DFT results

orthorhombic ordered NiGe₀.₅Si₀.₅ [No. 26]
functional: PET-OMat-S (machine-learned potential)
B0: 148 GPa

(100)-oriented polar orthorhombic ZrO₂ surface, 10.5 Å thick
functional: DFT-PBEsol
E_vac − E_CBM: 3.82 eV
experiment: ZrO2 (phase not stated): electron affinity 2.5 eV

(112̄0)-oriented hexagonal AuPtBa₂As₂ surface [No. 187], 8.8 Å thick
functional: vdW-DF-cx
workfunction: 3.17 eV

(010)-oriented monoclinic ordered GaAs₀.₂Sb₀.₈ surface [No. 8], 6.4 Å thick
functional: DFT-PBEsol
average nearest-neighbor distance: 2.569 Å
geometric slab thickness excluding atomic radii: 4.891 Å
minimum atomic pair distance r_min: 2.439 Å

monoclinic AlAgCl₄ [No. 12], two-dimensional crystal, 2-layer stack
functional: HSE06@PBE
calculated bandgap energy: 4.65 eV

Ba2Sr2HfNbTi2O12 [P-4m2]
functional: MACE-MPA-0 (machine-learned potential)
mean atomic volume: 13.6 Å³/atom

(110)-oriented tetragonal ordered Hf₀.₅Ti₀.₅N surface [No. 123], 4.4 Å thick
functional: DFT-PBEsol
density of states N(E) averaged over approximately EF ± 0.2 eV: 0.545 states/eV per atom

trigonal InScYN₃ [No. 156]
functional: DFT-PBEsol
average ε∞: 9.520

L12 AuAg3 [Pm-3m], (111) surface, 4.8 Å film
functional: DFT-PBE
remark: doubtful
density of states N(E) averaged over approximately EF ± 0.2 eV: 0.266 states/eV per atom

(100)-oriented tetragonal Ag₂SrAs₂ surface [No. 129], 4.4 Å thick
functional: DFT-PBEsol
surface energy γ: 0.71 J m⁻²

rhombohedral Cu₃Mg [No. 166]
functional: PET-OMAD-S (machine-learned potential)
ΔHf: 0.12 eV atom⁻¹

Cs2SnI6 [Fm-3m], (111) surface, 13.3 Å film
functional: PBEsol+D3
E_vac − E_CBM: 5.37 eV

wurtzite GaN [P63mc], (10-10) surface, 11.0 Å film
functional: PBE0@PBE
ionization potential (IP): 6.91 eV
experiment: GaN (P63mc): ionisation energy 7.5 eV (p-type; sum of electron affinity and band gap)

phi-AgIn2 [I4/mcm], neutral Ag vacancy, 24-atom cell, Ag-rich
functional: DFT-r2SCAN
remark: doubtful: it includes the strain energy of another functional's geometry
defect formation energy: 0.43 eV

YTaO4 [I-4m2], (100) surface, 4.0 Å film
functional: DFT-PBE
surface energy γ: 0.57 J m⁻²

cubic AuW [No. 221]
functional: WC
density of states N(E) averaged over approximately EF ± 0.4 eV: 1.186 states/eV per atom